Relaxed structures from a DFT study of these cases:
- N on O's site with added H near the interface of amorphous Al2O3 on β-Ga2O3(-201)
- N on O's site near the interface of amorphous Al2O3 on β-Ga2O3(-201)

They can include metastable forms and reference structures, such as a clean host or a free molecule. Learned potentials proposed many of the starting structures, and made any amorphous part.

A periodic cell (Al48Ga60HNO161, charge +3, net moment 1 μB), relaxed in r2SCAN:
271
Lattice="10.5862 0 0 0.3246 10.5813 0 0 0 25.3893" pbc="T T T"
Al 0.469 9.936 0.017
Ga 5.979 8.673 0.117
Ga 3.688 6.65 0.19
Ga 9.896 2.259 0.334
Ga 7.841 0.13 0.419
Ga 1.703 4.233 0.423
O 3.387 4.852 0.833
O 5.452 6.936 0.796
O 0.999 2.677 1.103
O 0.404 5.51 1.079
O 7.599 9.076 1.071
O 4.779 9.935 1.119
O 9.603 0.464 1.194
O 3.901 1.903 1.242
O 6.231 3.999 1.159
O 8.395 6.108 1.165
O 6.668 1.403 1.301
O 2.624 7.671 1.281
O 10.491 8.485 1.322
O 1.866 10.422 1.312
O 8.857 3.354 1.459
Ga 6.475 5.862 1.984
Ga 4.354 3.75 2.071
Ga 3.224 9.261 2.134
Ga 2.104 1.591 2.209
Ga 1.052 7.163 2.213
Ga 8.712 8.01 2.168
Ga 5.097 0.774 2.399
Ga 7.291 2.878 2.469
Ga 9.401 4.934 2.47
Ga 10.859 10.097 2.618
O 4.968 5.288 3.132
O 2.8 3.188 3.185
O 7.158 7.318 3.154
O 3.352 0.378 3.301
O 9.907 6.708 3.258
O 5.535 2.508 3.353
O 7.692 4.598 3.382
O 2.076 6.035 3.446
O 4.287 8.185 3.421
O 1.51 8.818 3.393
O 0.668 1.053 3.496
O 9.278 9.437 3.494
O 10.541 3.948 3.597
O 6.452 10.257 3.575
O 8.324 1.784 3.672
Ga 3.8 6.482 3.91
Ga 6.008 8.499 3.923
Ga 1.69 4.349 4.046
Ga 7.811 0.103 4.146
Ga 10.049 2.261 4.078
Ga 3.228 0.516 5.13
Ga 9.768 6.889 5.105
Ga 5.402 2.646 5.181
Ga 7.593 4.739 5.205
Ga 1.413 8.943 5.21
O 4.92 0.973 5.795
O 9.276 5.229 5.762
O 0.842 7.3 5.779
O 5.882 8.631 5.845
O 3.084 9.442 5.773
O 7.065 3.077 5.886
O 1.521 4.495 5.934
O 6.439 5.935 5.94
O 3.673 6.604 5.855
O 7.639 0.323 6.049
O 2.124 1.717 5.967
O 9.95 2.395 5.957
O 4.256 3.834 5.952
O 8.623 8.06 5.97
O 10.827 10.155 5.966
Ga 6.23 10.264 6.756
Ga 0.589 1.115 6.934
Ga 8.295 2.067 6.909
Ga 4.864 5.396 6.902
Ga 1.924 6.23 6.929
Ga 7.084 7.428 6.942
Ga 4.084 8.314 6.923
Ga 2.707 3.259 6.962
Ga 10.366 4.174 6.955
Ga 9.276 9.575 6.955
O 9.366 0.748 7.914
O 0.952 2.894 7.986
O 8.829 3.578 8.013
O 3.132 5.008 7.984
O 0.398 5.667 8.037
O 5.296 7.134 7.955
O 2.55 7.757 7.979
O 7.462 9.296 7.976
O 4.777 9.873 7.964
O 1.584 0.066 8.228
O 3.802 2.163 8.183
O 5.928 4.396 8.21
O 8.113 6.439 8.239
O 10.258 8.578 8.29
Ga 3.297 0.482 8.767
O 6.934 1.85 8.829
Ga 7.645 4.756 8.788
Ga 9.816 6.862 8.79
Ga 1.416 8.957 8.765
Ga 5.272 2.879 8.909
Ga 9.262 0.818 9.73
Ga 0.724 3.079 9.83
Ga 2.917 5.184 9.837
Ga 5.118 7.255 9.814
Ga 7.239 9.37 9.809
N 7.602 1.807 10.014
O 0.249 1.38 10.401
O 2.429 3.498 10.392
O 4.62 5.596 10.422
O 6.817 7.689 10.392
O 8.915 9.862 10.536
O 3.088 0.658 10.623
O 1.786 6.38 10.646
O 3.965 8.451 10.596
O 1.222 9.106 10.627
O 6.094 10.566 10.62
O 5.153 2.872 10.731
O 10.151 4.261 10.653
O 7.45 4.846 10.668
O 9.639 7.009 10.666
Ga 1.338 0.282 11.6
Ga 6.284 1.592 11.649
Ga 3.426 2.466 11.698
Ga 5.61 4.585 11.739
Ga 0.26 5.803 11.683
Ga 7.84 6.69 11.684
Ga 2.441 7.885 11.67
Ga 10.11 8.693 11.684
Ga 4.576 9.973 11.65
H 8.323 10.489 11.746
Ga 8.656 3.879 11.845
O 7.614 0.363 12.603
O 1.911 1.819 12.624
O 10.687 10.285 12.601
O 4.691 1.187 12.722
O 9.658 2.553 12.724
O 6.943 3.244 12.693
O 4.071 3.985 12.712
O 6.299 6.085 12.688
O 8.501 8.2 12.655
O 2.847 9.618 12.665
O 1.257 4.694 12.841
O 9.082 5.487 12.799
O 0.669 7.541 12.803
O 5.668 8.901 12.821
O 3.435 6.851 12.94
Ga 9.297 0.901 13.418
Ga 0.762 3.026 13.38
Ga 2.908 5.18 13.502
Ga 5.118 7.274 13.496
Ga 7.322 9.278 13.494
Al 2.746 9.743 14.453
Al 4.625 1.205 14.551
Al 6.877 3.368 14.559
Al 9.113 5.545 14.647
Al 0.539 7.664 14.648
O 6.298 1.716 14.896
O 4.413 10.141 14.914
O 8.547 3.895 15.001
O 1.241 0.273 15.114
O 10.756 5.992 15.12
O 9.025 0.972 15.182
O 0.668 2.913 15.188
O 5.657 4.527 15.194
O 2.138 8.253 15.184
O 3.486 2.321 15.348
O 2.848 5.071 15.294
O 7.968 6.717 15.315
O 5.305 7.382 15.325
O 7.228 9.53 15.27
O 9.938 8.775 15.41
Al 6.403 6.076 15.939
Al 1.802 1.728 16.01
Al 4.027 3.901 16.12
Al 7.24 0.713 16.156
Al 9.608 2.781 16.226
Al 5.505 9.07 16.199
Al 10.45 10.367 16.214
Al 1.341 5.185 16.488
Al 8.427 8.306 16.478
O 5.573 0.186 17.013
O 7.899 2.341 16.96
Al 2.305 8.34 17.016
O 0.056 1.406 17.114
O 10.452 4.194 17.182
O 1.46 6.807 17.347
O 3.918 9.082 17.266
O 8.672 10.245 17.257
O 2.62 4.178 17.443
O 6.918 5.258 17.396
O 6.714 8.12 17.351
O 2.555 1.063 17.542
O 1.002 9.505 17.45
O 5.069 3.52 17.654
O 9.279 7.191 17.713
Al 4.047 0.178 17.93
Al 6.947 3.41 18.093
Al 1.029 0.472 18.309
Al 8.2 5.926 18.387
Al 3.792 4.113 18.738
Al 0.301 7.402 18.719
Al 7.771 0.496 18.888
Al 10.203 4.084 18.929
O 8.448 4.227 18.977
O 6.62 1.891 19.138
Al 6.599 8.248 19.143
O 10.676 5.729 19.56
O 2.089 7.901 19.6
O 4.361 0.438 19.667
O 4.162 5.559 19.661
O 7.463 6.785 19.735
O 4.899 8.331 19.719
O 7.527 9.602 19.742
O 0.464 2.844 19.841
O 9.145 0.668 19.905
O 10.287 8.573 19.932
O 1.162 0.16 19.964
O 3.482 2.921 19.997
Al 3.586 7.167 20.13
Al 5.211 2.054 20.277
Al 1.935 3.046 20.817
Al 4.402 9.707 20.803
Al 10.528 1.254 20.924
O 5.814 3.707 20.948
Al 1.226 9.092 20.854
Al 9.055 9.572 20.899
Al 5.025 5.286 21.335
Al 0.32 5.801 21.312
Al 7.979 6.472 21.412
O 1.657 4.638 21.663
O 9.239 5.217 21.847
O 4.075 6.843 21.811
O 2.904 9.407 21.768
O 8.646 8.006 21.936
O 10.598 10.217 21.938
O 5.406 1.459 21.972
O 1.564 1.805 21.955
O 0.909 7.306 21.995
O 6.399 6.221 22.087
O 5.529 9.304 22.097
O 9.495 2.19 22.246
O 8.143 10.524 22.335
Al 6.156 0.051 22.752
Al 5.609 3.122 22.75
O 4.289 4.384 22.755
Al 5.477 7.624 22.83
Al 8.895 3.717 22.899
Al 9.258 0.631 23.221
Al 2.65 4.742 23.158
O 7.195 3.691 23.482
Al 3.103 9.392 23.556
Al 1.741 1.704 23.676
Al 0.983 7.355 23.729
Al 8.627 8.277 23.681
O 6.919 7.949 24.002
O 3.056 0.513 24.105
O 2.066 3.39 24.149
O 2.189 6.106 24.221
O 9.871 7.028 24.247
O 4.265 8.136 24.201
O 1.527 8.935 24.269
O 0.239 1.018 24.37
O 5.274 2.409 24.407
O 9.75 4.112 24.431
O 9.407 9.717 24.424
O 6.204 10.487 24.515
O 8.258 1.667 24.698
Al 4.49 0.966 25.131
Al 6.826 2.874 25.12
Al 9.591 5.641 25.291

A periodic cell (Al48Ga60HNO161, charge +3, net moment 1 μB), relaxed in r2SCAN:
271
Lattice="10.5862 0 0 0.3246 10.5813 0 0 0 25.3893" pbc="T T T"
Al 0.472 9.946 0.013
Ga 5.983 8.678 0.116
Ga 3.691 6.658 0.181
Ga 9.897 2.27 0.33
Ga 7.847 0.135 0.419
Ga 1.703 4.245 0.412
O 3.388 4.86 0.834
O 5.454 6.943 0.802
O 1.001 2.691 1.103
O 0.401 5.521 1.079
O 7.599 9.083 1.082
O 4.784 9.934 1.135
O 9.61 0.471 1.197
O 3.905 1.906 1.246
O 6.235 3.998 1.16
O 8.393 6.116 1.169
O 6.671 1.395 1.319
O 2.634 7.674 1.29
O 10.501 8.492 1.325
O 1.874 10.432 1.316
O 8.86 3.361 1.467
Ga 6.48 5.864 1.981
Ga 4.354 3.749 2.062
Ga 3.227 9.266 2.137
Ga 2.106 1.602 2.206
Ga 1.053 7.166 2.208
Ga 8.718 8.014 2.166
Ga 5.106 0.772 2.402
Ga 7.291 2.882 2.469
Ga 9.4 4.942 2.472
Ga 10.872 10.104 2.617
O 4.976 5.284 3.126
O 2.803 3.193 3.187
O 7.16 7.322 3.165
O 3.362 0.385 3.312
O 9.905 6.718 3.26
O 5.537 2.502 3.364
O 7.69 4.604 3.388
O 2.075 6.039 3.437
O 4.285 8.191 3.442
O 1.53 8.832 3.401
O 0.674 1.066 3.497
O 9.292 9.435 3.491
O 10.54 3.959 3.599
O 6.452 10.262 3.609
O 8.327 1.79 3.671
Ga 3.802 6.475 3.882
Ga 6.009 8.501 3.926
Ga 1.689 4.355 4.04
Ga 7.83 0.104 4.129
Ga 10.048 2.272 4.073
Ga 3.231 0.533 5.133
Ga 9.759 6.911 5.109
Ga 5.41 2.647 5.189
Ga 7.589 4.756 5.212
Ga 1.427 8.955 5.22
O 4.918 0.977 5.845
O 9.273 5.247 5.763
O 3.679 6.583 5.835
O 0.848 7.305 5.762
O 3.101 9.466 5.82
O 7.069 3.084 5.891
O 4.257 3.84 5.938
O 1.516 4.508 5.928
O 5.838 8.654 5.874
O 10.828 10.17 5.941
O 7.667 0.325 6.035
O 2.13 1.726 5.977
O 9.943 2.414 5.953
O 6.437 5.956 5.959
O 8.601 8.084 5.971
Ga 6.3 10.283 6.709
Ga 4.074 8.223 6.846
Ga 0.561 1.138 6.915
Ga 8.293 2.081 6.936
Ga 2.697 3.294 6.95
Ga 4.871 5.379 6.91
Ga 1.9 6.234 6.941
Ga 10.357 4.185 6.958
Ga 7.087 7.441 6.984
Ga 9.301 9.58 6.96
O 9.367 0.753 7.909
O 0.955 2.901 7.988
O 8.833 3.59 8.018
O 3.136 5.031 7.979
O 0.397 5.666 8.039
O 5.289 7.178 7.976
O 2.558 7.77 7.951
O 7.404 9.303 8
O 4.75 10.017 8.073
O 1.542 0.069 8.197
O 3.802 2.234 8.177
O 5.939 4.401 8.21
O 8.127 6.44 8.242
O 10.303 8.536 8.22
Ga 3.128 0.672 8.812
O 6.937 1.841 8.801
Ga 7.656 4.763 8.811
Ga 9.825 6.861 8.819
Ga 1.427 8.95 8.78
Ga 5.293 2.89 8.942
H 5.211 9.82 8.912
Ga 9.271 0.787 9.75
Ga 0.712 3.092 9.843
Ga 2.924 5.168 9.848
Ga 5.14 7.214 9.862
Ga 7.361 9.326 9.903
N 7.592 1.747 9.994
O 0.263 1.381 10.387
O 2.438 3.477 10.383
O 4.638 5.549 10.421
O 6.849 7.641 10.394
O 9.063 9.745 10.383
O 6.058 10.489 10.527
O 3.068 0.67 10.643
O 10.147 4.276 10.649
O 1.794 6.377 10.633
O 3.975 8.444 10.574
O 1.249 9.113 10.627
O 7.451 4.822 10.672
O 9.647 6.998 10.678
O 5.174 2.822 10.752
Ga 1.309 0.289 11.644
Ga 6.328 1.509 11.66
Ga 3.435 2.457 11.727
Ga 0.264 5.814 11.691
Ga 7.85 6.69 11.736
Ga 2.435 7.887 11.67
Ga 10.078 8.73 11.7
Ga 4.569 9.962 11.667
Ga 5.633 4.549 11.773
Ga 8.654 3.883 11.861
O 1.907 1.823 12.637
O 10.665 10.305 12.612
O 7.498 0.448 12.69
O 4.678 1.158 12.711
O 9.65 2.554 12.709
O 6.936 3.277 12.707
O 4.069 3.977 12.718
O 6.293 6.082 12.69
O 8.487 8.221 12.654
O 2.846 9.615 12.667
O 1.258 4.685 12.832
O 9.084 5.492 12.813
O 0.67 7.548 12.792
O 5.666 8.894 12.802
O 3.445 6.845 12.922
Ga 9.163 0.899 13.351
Ga 0.742 3.017 13.387
Ga 7.323 9.387 13.431
Ga 2.905 5.181 13.501
Ga 5.127 7.28 13.501
Al 4.629 1.208 14.549
Al 2.758 9.738 14.459
Al 6.87 3.381 14.564
Al 0.544 7.662 14.638
Al 9.116 5.54 14.666
O 6.274 1.75 14.939
O 4.423 10.141 14.912
O 8.545 3.89 15.011
O 1.258 0.267 15.121
O 10.762 5.99 15.116
O 9.037 0.983 15.16
O 0.675 2.919 15.193
O 5.651 4.543 15.197
O 2.147 8.243 15.174
O 7.228 9.525 15.248
O 3.485 2.323 15.342
O 2.849 5.072 15.292
O 7.971 6.712 15.32
O 5.298 7.385 15.326
O 9.948 8.773 15.395
Al 6.402 6.089 15.948
Al 1.809 1.73 16.009
Al 7.255 0.705 16.134
Al 4.033 3.902 16.114
Al 9.609 2.761 16.217
Al 5.522 9.074 16.185
Al 10.465 10.372 16.175
Al 1.342 5.18 16.484
Al 8.429 8.315 16.453
O 5.588 0.173 17.023
O 7.918 2.322 16.983
Al 2.314 8.332 17.003
O 0.067 1.398 17.107
O 10.451 4.192 17.178
O 8.679 10.235 17.241
O 1.468 6.802 17.346
O 6.717 8.108 17.34
O 3.923 9.077 17.261
O 2.623 4.176 17.441
O 6.92 5.254 17.396
O 1.006 9.491 17.44
O 2.564 1.059 17.54
O 5.072 3.52 17.653
O 9.282 7.197 17.703
Al 4.056 0.171 17.925
Al 6.953 3.408 18.09
Al 1.037 0.455 18.293
Al 8.203 5.931 18.378
Al 3.796 4.114 18.732
Al 0.299 7.411 18.702
Al 7.771 0.505 18.861
Al 10.201 4.089 18.922
O 8.448 4.235 18.981
O 6.618 1.897 19.144
Al 6.603 8.253 19.128
O 10.677 5.736 19.552
O 2.092 7.906 19.604
O 4.359 0.44 19.667
O 4.164 5.56 19.662
O 7.465 6.791 19.727
O 4.905 8.332 19.72
O 7.526 9.61 19.729
O 0.457 2.852 19.845
O 9.134 0.671 19.903
O 10.288 8.577 19.927
O 1.156 0.165 19.955
O 3.484 2.926 19.998
Al 3.589 7.17 20.124
Al 5.21 2.056 20.275
Al 1.933 3.051 20.81
Al 1.226 9.097 20.844
Al 4.402 9.708 20.798
Al 10.523 1.261 20.909
Al 9.051 9.58 20.881
O 5.814 3.71 20.955
Al 5.027 5.291 21.332
Al 0.323 5.809 21.301
Al 7.981 6.477 21.4
O 1.659 4.644 21.659
O 9.242 5.225 21.848
O 4.075 6.848 21.811
O 2.903 9.415 21.767
O 8.645 8.013 21.927
O 10.597 10.224 21.933
O 5.404 1.465 21.976
O 1.565 1.809 21.95
O 0.909 7.31 21.996
O 6.402 6.228 22.084
O 5.522 9.31 22.103
O 9.493 2.195 22.247
O 8.141 10.521 22.342
Al 5.61 3.129 22.746
Al 6.153 0.056 22.752
O 4.293 4.396 22.762
Al 5.479 7.627 22.824
Al 8.897 3.727 22.892
Al 2.651 4.75 23.15
Al 9.262 0.633 23.211
O 7.197 3.699 23.48
Al 3.105 9.397 23.551
Al 1.742 1.709 23.668
Al 0.981 7.361 23.726
Al 8.627 8.29 23.667
O 6.921 7.957 24.002
O 3.056 0.519 24.108
O 2.067 3.396 24.145
O 2.185 6.108 24.225
O 9.868 7.04 24.248
O 4.266 8.138 24.204
O 1.53 8.94 24.272
O 0.241 1.026 24.37
O 5.278 2.417 24.41
O 9.748 4.118 24.434
O 9.408 9.725 24.427
O 6.201 10.492 24.52
O 8.256 1.677 24.708
Al 4.491 0.977 25.127
Al 6.832 2.886 25.111
Al 9.588 5.651 25.288

A periodic cell (Al48Ga60HNO161, charge +4), relaxed in r2SCAN:
271
Lattice="10.5862 0 0 0.3246 10.5813 0 0 0 25.3893" pbc="T T T"
Al 0.466 9.942 0.016
Ga 5.976 8.679 0.12
Ga 3.686 6.659 0.188
Ga 9.893 2.265 0.332
Ga 7.84 0.136 0.422
Ga 1.702 4.237 0.424
O 3.386 4.86 0.825
O 5.449 6.945 0.796
O 0.998 2.68 1.096
O 0.404 5.515 1.074
O 7.6 9.079 1.068
O 4.778 9.942 1.12
O 9.602 0.47 1.19
O 3.9 1.909 1.241
O 6.23 4.005 1.157
O 8.393 6.114 1.164
O 6.668 1.409 1.299
O 2.622 7.68 1.279
O 10.493 8.492 1.32
O 1.866 10.428 1.308
O 8.856 3.359 1.46
Ga 6.473 5.869 1.982
Ga 4.353 3.757 2.066
Ga 3.223 9.267 2.134
Ga 2.106 1.597 2.203
Ga 1.052 7.169 2.21
Ga 8.712 8.016 2.169
Ga 5.097 0.78 2.399
Ga 7.288 2.886 2.467
Ga 9.399 4.944 2.466
Ga 10.864 10.102 2.617
O 4.968 5.294 3.129
O 2.799 3.195 3.18
O 7.155 7.325 3.156
O 3.353 0.382 3.3
O 9.909 6.715 3.254
O 5.535 2.511 3.351
O 7.692 4.605 3.382
O 2.077 6.044 3.442
O 4.283 8.195 3.43
O 1.519 8.829 3.398
O 0.673 1.06 3.49
O 9.28 9.444 3.486
O 10.541 3.961 3.591
O 6.449 10.262 3.581
O 8.322 1.79 3.673
Ga 3.801 6.487 3.906
Ga 6.005 8.505 3.925
Ga 1.691 4.358 4.036
Ga 7.813 0.105 4.136
Ga 10.05 2.271 4.051
Ga 3.233 0.523 5.124
Ga 9.78 6.891 5.102
Ga 5.405 2.654 5.178
Ga 7.597 4.75 5.203
Ga 1.427 8.95 5.217
O 4.919 0.984 5.801
O 9.281 5.233 5.767
O 0.855 7.303 5.774
O 3.093 9.461 5.81
O 9.963 2.403 5.936
O 7.069 3.085 5.881
O 4.261 3.847 5.942
O 1.524 4.503 5.926
O 6.445 5.945 5.949
O 3.682 6.612 5.858
O 8.621 8.064 5.945
O 5.864 8.645 5.863
O 7.637 0.326 6.046
O 2.133 1.715 5.979
O 10.823 10.162 5.952
Ga 6.238 10.278 6.747
Ga 0.574 1.123 6.915
Ga 8.318 2.066 6.861
Ga 2.704 3.28 6.939
Ga 4.87 5.403 6.896
Ga 1.932 6.24 6.928
Ga 7.102 7.432 6.943
Ga 4.098 8.31 6.929
Ga 9.289 9.563 6.947
Ga 10.369 4.176 6.954
O 9.343 0.756 7.912
O 0.951 2.894 7.98
O 8.821 3.555 8.014
O 3.146 5.018 7.981
O 0.419 5.651 8.043
O 5.306 7.154 7.973
O 2.569 7.765 7.986
O 7.477 9.259 7.964
O 4.808 9.966 8.039
O 1.533 0.066 8.221
O 3.792 2.209 8.186
O 5.945 4.389 8.204
O 8.135 6.432 8.239
O 10.291 8.53 8.237
Ga 3.205 0.554 8.73
Ga 7.661 4.755 8.799
Ga 9.841 6.839 8.809
Ga 1.417 8.944 8.78
O 6.922 1.862 8.931
Ga 5.215 2.951 8.97
H 5.584 10.352 9.537
Ga 9.273 0.78 9.743
Ga 0.723 3.085 9.824
Ga 2.91 5.184 9.833
Ga 5.124 7.234 9.836
Ga 7.457 9.174 9.813
N 7.552 1.718 10.057
O 0.25 1.388 10.399
O 2.441 3.487 10.38
O 4.628 5.559 10.414
O 6.848 7.581 10.408
O 9.062 9.751 10.407
O 6.072 10.357 10.402
O 3.117 0.65 10.609
O 10.162 4.274 10.646
O 1.787 6.379 10.639
O 3.968 8.427 10.612
O 1.248 9.113 10.636
O 7.447 4.774 10.673
O 9.644 6.995 10.679
O 5.176 2.831 10.779
Ga 1.314 0.282 11.616
Ga 3.427 2.46 11.698
Ga 0.271 5.809 11.688
Ga 2.432 7.875 11.677
Ga 10.094 8.724 11.709
Ga 4.53 9.951 11.687
Ga 6.361 1.67 11.826
Ga 5.61 4.593 11.772
Ga 7.863 6.682 11.758
Ga 8.681 3.892 11.854
O 1.918 1.811 12.621
O 10.675 10.303 12.617
O 7.497 0.446 12.667
O 4.706 1.139 12.7
O 9.645 2.554 12.717
O 4.069 3.97 12.725
O 6.3 6.086 12.708
O 8.495 8.223 12.663
O 2.838 9.62 12.676
O 6.938 3.304 12.752
O 1.257 4.679 12.838
O 9.087 5.492 12.819
O 0.675 7.543 12.799
O 5.676 8.909 12.782
O 3.446 6.841 12.934
Ga 9.171 0.89 13.348
Ga 0.75 3.006 13.379
Ga 7.328 9.388 13.43
Ga 2.905 5.175 13.508
Ga 5.125 7.294 13.495
Al 2.753 9.744 14.464
Al 4.629 1.209 14.552
Al 6.879 3.396 14.619
Al 0.548 7.663 14.642
Al 9.123 5.548 14.674
O 6.275 1.752 14.927
O 4.423 10.145 14.909
O 8.559 3.901 15.026
O 1.256 0.269 15.133
O 10.769 5.994 15.125
O 9.031 0.975 15.157
O 0.677 2.914 15.188
O 5.652 4.554 15.224
O 2.148 8.247 15.178
O 7.229 9.534 15.246
O 3.49 2.326 15.343
O 2.852 5.072 15.298
O 7.976 6.719 15.328
O 5.303 7.4 15.319
O 9.953 8.775 15.401
Al 1.814 1.738 16.008
Al 6.403 6.112 15.966
Al 7.262 0.707 16.123
Al 4.037 3.906 16.123
Al 9.617 2.772 16.22
Al 5.525 9.079 16.183
Al 10.473 10.375 16.171
Al 1.352 5.182 16.486
Al 8.436 8.31 16.453
O 5.596 0.18 17.025
O 7.906 2.333 16.966
Al 2.319 8.336 17.001
O 0.06 1.401 17.111
O 10.466 4.193 17.183
O 8.677 10.237 17.245
O 6.716 8.104 17.338
O 3.925 9.085 17.257
O 2.634 4.172 17.443
O 6.924 5.262 17.406
O 1.481 6.803 17.352
O 2.567 1.065 17.541
O 1.006 9.491 17.453
O 5.082 3.508 17.672
O 9.29 7.204 17.709
Al 4.059 0.175 17.922
Al 6.96 3.417 18.095
Al 1.044 0.465 18.288
Al 8.212 5.933 18.387
Al 3.799 4.112 18.742
Al 0.312 7.411 18.699
Al 7.751 0.472 18.845
Al 10.207 4.093 18.926
O 8.454 4.231 18.98
Al 6.59 8.241 19.13
O 6.637 1.887 19.155
O 10.667 5.749 19.558
O 2.063 7.91 19.616
O 4.36 0.442 19.662
O 4.152 5.565 19.661
O 7.467 6.791 19.733
O 4.889 8.332 19.712
O 7.519 9.598 19.735
O 9.128 0.67 19.903
O 0.456 2.855 19.852
O 10.26 8.601 19.926
O 1.124 0.172 19.955
O 3.478 2.924 20.004
Al 3.571 7.173 20.128
Al 5.203 2.055 20.277
Al 1.932 3.062 20.821
Al 4.405 9.709 20.798
Al 10.536 1.273 20.936
O 5.808 3.71 20.94
Al 1.221 9.104 20.872
Al 9.014 9.574 20.928
Al 5.017 5.295 21.33
Al 0.312 5.809 21.31
Al 7.969 6.476 21.41
O 1.652 4.654 21.663
O 9.233 5.227 21.847
O 4.063 6.852 21.809
O 2.898 9.426 21.762
O 8.636 8.014 21.941
O 10.583 10.227 21.932
O 5.393 1.465 21.971
O 1.552 1.813 21.955
O 0.884 7.333 21.983
O 6.388 6.228 22.082
O 5.526 9.307 22.094
O 9.479 2.195 22.229
O 8.13 10.544 22.324
O 4.283 4.388 22.745
Al 6.143 0.059 22.755
Al 5.601 3.126 22.752
Al 5.469 7.629 22.831
Al 8.884 3.729 22.896
Al 9.247 0.638 23.229
Al 2.647 4.753 23.158
O 7.187 3.695 23.477
Al 3.101 9.401 23.556
Al 1.739 1.712 23.679
Al 0.976 7.366 23.725
Al 8.621 8.269 23.696
O 6.912 7.95 24.002
O 3.052 0.522 24.103
O 2.062 3.4 24.145
O 2.184 6.121 24.21
O 9.868 7.027 24.244
O 4.26 8.144 24.198
O 1.52 8.947 24.259
O 0.231 1.027 24.36
O 5.27 2.413 24.407
O 9.744 4.112 24.425
O 9.399 9.72 24.417
O 6.199 10.491 24.515
O 8.254 1.67 24.69
Al 4.486 0.97 25.133
Al 6.821 2.879 25.119
Al 9.589 5.64 25.29
